Computed values

When the fourth transition state in the aqueous cleavage of the Si-N bond of Si(NHSiH3)3-NH2 (a cluster model of silicon nitride) by HO2⁻ (keeping its O-O bond) (3 further explicit waters, etchant at 1 mol/L, associative path; at this point: Si-N breaks) is calculated with ωB97M-V/SMD//B3LYP-D4, the Wiberg bond index of the Si–N bond to the leaving group is 0.12, the IAO charge on the central Si atom is 1.70 e and the leaving-nitrogen IAO charge is -0.82 e.
When the second transition state in the aqueous cleavage of the Si-N bond of Si(CH3)(OH)2-NHSiH3 (a cluster model of SiCN) by HF (3 further explicit waters, etchant at 1 mol/L, associative path; at this point: Si-N breaks) is calculated with ωB97M-V/SMD//B3LYP-D4, the Wiberg bond index of the Si–N bond to the leaving group is 0.19, the IAO charge on the central Si atom is 1.84 e and the leaving-nitrogen IAO charge is -0.98 e.
We ran ωB97M-V/SMD//B3LYP-D4 on the fifth transition state in the aqueous cleavage of the Si-N bond of Si(NHSiH3)2F-NHSiH3 (a cluster model of silicon nitride) by HF with H3PO4 (3 further explicit waters, etchant at 1 mol/L, its parts already together, associative path; at this point: Si-N breaks) and found that its Wiberg bond index of the Si–N bond to the leaving group is 0.07, its IAO charge on the central Si atom is 1.90 e and its leaving-nitrogen IAO charge is -1.02 e.
When the first transition state in the aqueous cleavage of the Si-N bond of SiCl(OH)2-NHSiH3 (a cluster model of nitride with leftover Cl) by water (3 further explicit waters, in pure water, associative path; at this point: Si-O forms) is calculated with ωB97M-V/SMD//B3LYP-D4, the Wiberg bond index of the Si–N bond to the leaving group is 0.81, the IAO charge on the central Si atom is 1.72 e, the leaving-nitrogen IAO charge is -1.19 e and the Wiberg bond order of the Si–O bond being formed is 0.17.
When the fourth transition state in the aqueous cleavage of the Si-N bond of Si(NH2)(OH)2-NHSiH3 (a cluster model of silicon nitride) by HF (3 further explicit waters, etchant at 1 mol/L, associative path; at this point: Si-N breaks) is calculated with ωB97M-V/SMD//B3LYP-D4, the Wiberg bond index of the Si–N bond to the leaving group is 0.20, the IAO charge on the central Si atom is 1.88 e and the leaving-nitrogen IAO charge is -0.97 e.
We ran ωB97M-V/SMD//B3LYP-D4 on the third transition state in the aqueous cleavage of the Si-N bond of Si(OH)3-NHSiF3 (a cluster model of silicon nitride) by H3PO4 (3 further explicit waters, etchant at 1 mol/L, associative path; at this point: H transfer) and found that its Wiberg bond index of the Si–N bond to the leaving group is 0.48, its IAO charge on the central Si atom is 1.86 e and its leaving-nitrogen IAO charge is -1.10 e.
We ran ωB97M-V/SMD//B3LYP-D4 on the third transition state in the aqueous cleavage of the Si-N bond of Si(NH2)F2-N(SiH3)2 (a cluster model of silicon nitride) by water (3 further explicit waters, in pure water, associative path; at this point: Si-O forms) and found that its Wiberg bond index of the Si–N bond to the leaving group is 0.68, its IAO charge on the central Si atom is 1.90 e, its leaving-nitrogen IAO charge is -1.35 e and its Wiberg bond order of the Si–O bond being formed is 0.06.
We ran ωB97M-V/SMD//B3LYP-D4 on the first transition state in the aqueous cleavage of the Si-N bond of SiH(NH2)2-NHSiH3 (a cluster model of hydrogen-rich nitride or polysilazane) by H3PO4 (3 further explicit waters, etchant at 1 mol/L, associative path; at this point: Si-O forms) and found that its Wiberg bond index of the Si–N bond to the leaving group is 0.85, its IAO charge on the central Si atom is 1.49 e, its leaving-nitrogen IAO charge is -1.17 e and its Wiberg bond order of the Si–O bond being formed is 0.16.
We ran ωB97M-V/SMD//B3LYP-D4 on the first transition state in the aqueous cleavage of the Si-N bond of Si(NHSiH3)2F-NHSiH3 (a cluster model of silicon nitride) by two HF (3 further explicit waters, etchant at 1 mol/L, its parts already together, associative path; at this point: Si-F forms) and found that its Wiberg bond index of the Si–N bond to the leaving group is 0.85, its IAO charge on the central Si atom is 1.87 e, its leaving-nitrogen IAO charge is -1.19 e and its Wiberg bond order of the Si–F bond being formed is 0.06.
We ran ωB97M-V/SMD//B3LYP-D4 on the third intermediate in the aqueous cleavage of the Si-N bond of Si(NH2)3-N(SiH3)2 (a cluster model of silicon nitride) by two HF (3 further explicit waters, etchant at 1 mol/L, its parts already together, associative path; at this point: adduct) and found that its Wiberg bond index of the Si–N bond to the leaving group is 0.60, its IAO charge on the central Si atom is 1.79 e and its leaving-nitrogen IAO charge is -1.32 e.
When TS2 of Si-N scission by H2SO4(aq) (silicon nitride modeled as the cluster SiF3-N(SiH3)2) (3 further explicit waters, etchant at 1 mol/L, its parts already together, associative path; at this point: H transfer) is calculated with ωB97M-V/SMD//B3LYP-D4, the Wiberg bond index of the Si–N bond to the leaving group is 0.63, the IAO charge on the central Si atom is 1.99 e and the leaving-nitrogen IAO charge is -1.23 e.
We ran ωB97M-V/SMD//B3LYP-D4 on the second transition state in the aqueous cleavage of the Si-N bond of SiH(NH2)2-NHSiH3 (a cluster model of hydrogen-rich nitride or polysilazane) by HF with H3O⁺ (3 further explicit waters, etchant at 1 mol/L, its parts already together, associative path; at this point: Si-O forms) and found that its Wiberg bond index of the Si–N bond to the leaving group is 0.77, its IAO charge on the central Si atom is 1.57 e, its leaving-nitrogen IAO charge is -1.20 e and its Wiberg bond order of the Si–O bond being formed is 0.06.
When TS3 of the aqueous SiF3-NHSiH3 + H2PO4⁻ reaction (Si–N cleavage, cluster model of SiN_x) (3 further explicit waters, etchant at 1 mol/L, associative path; at this point: Si-O forms and H transfer) is calculated with ωB97M-V/SMD//B3LYP-D4, the Wiberg bond index of the Si–N bond to the leaving group is 0.47, the IAO charge on the central Si atom is 2.00 e, the leaving-nitrogen IAO charge is -0.94 e and the Wiberg bond order of the Si–O bond being formed is 0.05.
We ran ωB97M-V/SMD//B3LYP-D4 on the fourth intermediate in the aqueous cleavage of the Si-N bond of Si(NH2)F2-NH2 (a cluster model of silicon nitride) by HF with H3O⁺ (3 further explicit waters, etchant at 1 mol/L, its parts already together, associative path; at this point: adduct) and found that its Wiberg bond index of the Si–N bond to the leaving group is 0.47, its IAO charge on the central Si atom is 1.95 e, its leaving-nitrogen IAO charge is -0.76 e and its Si–O Wiberg index for the newly created bond is 0.45.
We ran ωB97M-V/SMD//B3LYP-D4 on the first transition state in the aqueous cleavage of the Si-N bond of Si(NHSiH3)3-NH2 (a cluster model of silicon nitride) by F⁻ (3 further explicit waters, etchant at 1 mol/L, associative path; at this point: Si-F forms) and found that its Wiberg bond index of the Si–N bond to the leaving group is 0.73, its IAO charge on the central Si atom is 1.72 e, its leaving-nitrogen IAO charge is -0.99 e and its Wiberg bond order of the Si–F bond being formed is 0.20.
When the second transition state in the aqueous cleavage of the Si-N bond of Si(OH)3-NHSiH3 (a cluster model of silicon nitride) by HO2⁻ (keeping its O-O bond) (3 further explicit waters, etchant at 1 mol/L, associative path; at this point: H transfer) is calculated with ωB97M-V/SMD//B3LYP-D4, the Wiberg bond index of the Si–N bond to the leaving group is 0.49, the IAO charge on the central Si atom is 1.82 e and the leaving-nitrogen IAO charge is -1.06 e.
When the first TS of Si-N bond scission by HF in aqueous solution (Si(OH)3-N(SiH3)2 cluster model of silicon nitride) (3 further explicit waters, etchant at 1 mol/L, associative path; at this point: Si-F forms and 2 H transfers) is calculated with ωB97M-V/SMD//B3LYP-D4, the Wiberg bond index of the Si–N bond to the leaving group is 0.71, the IAO charge on the central Si atom is 1.86 e, the leaving-nitrogen IAO charge is -1.33 e and the Wiberg bond order of the Si–F bond being formed is 0.26.
When the fourth intermediate in the aqueous cleavage of the Si-N bond of Si(NH2)2F-NHSiH3 (a cluster model of silicon nitride) by HF with H3O⁺ (3 further explicit waters, etchant at 1 mol/L, its parts already together, associative path; at this point: adduct) is calculated with ωB97M-V/SMD//B3LYP-D4, the Wiberg bond index of the Si–N bond to the leaving group is 0.47, the IAO charge on the central Si atom is 1.86 e, the leaving-nitrogen IAO charge is -0.93 e and the Si–O Wiberg index for the newly created bond is 0.60.
When the first saddle point along the Si–N bond-breaking path for Si(CH3)(NH2)2-NHSiH3 (SiCN cluster model) + H2O in the aqueous phase (3 further explicit waters, in pure water, associative path; at this point: Si-O forms) is calculated with ωB97M-V/SMD//B3LYP-D4, the Wiberg bond index of the Si–N bond to the leaving group is 0.80, the IAO charge on the central Si atom is 1.65 e, the leaving-nitrogen IAO charge is -1.18 e and the Wiberg bond order of the Si–O bond being formed is 0.17.
We ran ωB97M-V/SMD//B3LYP-D4 on the second transition state in the aqueous cleavage of the Si-N bond of Si(OSiH3)2(NH2)-NHSiH3 (a cluster model of silicon oxynitride) by HF (3 further explicit waters, etchant at 1 mol/L, associative path; at this point: Si-O forms) and found that its Wiberg bond index of the Si–N bond to the leaving group is 0.71, its IAO charge on the central Si atom is 1.83 e, its leaving-nitrogen IAO charge is -1.20 e and its Wiberg bond order of the Si–O bond being formed is 0.14.
When intermediate 1 for Si-N cleavage of Si(NH2)2F-NH2 (Si3N4 cluster model) by HF in aqueous solution (3 further explicit waters, etchant at 1 mol/L, associative path; at this point: adduct) is calculated with ωB97M-V/SMD//B3LYP-D4, the Wiberg bond index of the Si–N bond to the leaving group is 0.76, the IAO charge on the central Si atom is 1.87 e and the leaving-nitrogen IAO charge is -1.02 e.
When the third intermediate in the aqueous cleavage of the Si-N bond of Si(NH2)2-NH in the ring Si(NH2)2NH(SiH2NH)2 (a cluster model of silicon nitride) by HF2⁻ (3 further explicit waters, etchant at 1 mol/L, associative path; at this point: adduct) is calculated with ωB97M-V/SMD//B3LYP-D4, the Wiberg bond index of the Si–N bond to the leaving group is 0.39, the IAO charge on the central Si atom is 1.76 e, the leaving-nitrogen IAO charge is -0.97 e and the Si–F Wiberg index for the newly created bond is 0.48.
We ran ωB97M-V/SMD//B3LYP-D4 on TS1 for Si–N bond cleavage in Si(NH2)2(OH)–NHSiH3 (silicon nitride cluster model) by NH2O⁻ in water (3 further explicit waters, etchant at 1 mol/L, associative path; at this point: Si-O forms) and found that its Wiberg bond index of the Si–N bond to the leaving group is 0.74, its IAO charge on the central Si atom is 1.75 e, its leaving-nitrogen IAO charge is -1.18 e and its Wiberg bond order of the Si–O bond being formed is 0.19.
We ran ωB97M-V/SMD//B3LYP-D4 on TS1 for Si–N bond cleavage in Si(NHSiH3)2(NH2)–NH2 (silicon nitride cluster model) by OH⁻ in water (3 further explicit waters, etchant at 1 mol/L, associative path; at this point: Si-O forms) and found that its Wiberg bond index of the Si–N bond to the leaving group is 0.73, its IAO charge on the central Si atom is 1.71 e, its leaving-nitrogen IAO charge is -0.99 e and its Wiberg bond order of the Si–O bond being formed is 0.16.